First-principles data

Calculations on Au2CoSn (Fm-3m, no. 225) with r2SCAN (remark: not the ground state) yield a density of states within about 0.2 eV of the Fermi level of 0.498 states/eV per atom, a mean Fermi velocity of 5.378 10⁵ m/s, a spin polarisation near the Fermi level of -49.54 % and a largest spin moment on one atom of 2.080 μB.
With PBEsol, we obtain for CaZnBiSb (I4/mmm) (-1% biaxial strain in the (100) plane) a density of states within about 0.2 eV of the Fermi level of 0.224 states/eV per atom, an energy relative to the unstrained cell of 0.672 meV/atom and a mean in-plane stress, positive in tension of -0.453 GPa.
With PBEsol, we obtain for MoCo3Si4 (R3) a density of states within about 0.2 eV of the Fermi level of 0.750 states/eV per atom.
Calculations on Au2Pb3 (P63/mmc, no. 194) (biaxially strained by +0.5% in the (0001) plane) with vdW-DF yield a density of states within about 0.2 eV of the Fermi level of 0.546 states/eV per atom, an energy relative to the unstrained cell of 0.524 meV/atom and a mean in-plane stress, positive in tension of 0.220 GPa.